Si2N2O (Cmc21), Ni on Si's site, charge +1, spin 5/2, about C1 symmetry by r²SCAN on HSE06 geometries → net spin on all the N atoms 2.55 electrons, net spin on all the Ni atoms 1.95 electrons, net spin on all the O atoms 0.46 electrons, net spin on all the Si atoms 0.05 electrons
beta-silicon nitride, palladium replacing silicon (PdSi), charge state +1, total spin 1/2, point group approx. Cs by PBEsol on HSE06 geometries → net spin on all the N atoms 0.63 electrons, net spin on all the Pd atoms 0.33 electrons, net spin on all the Si atoms 0.04 electrons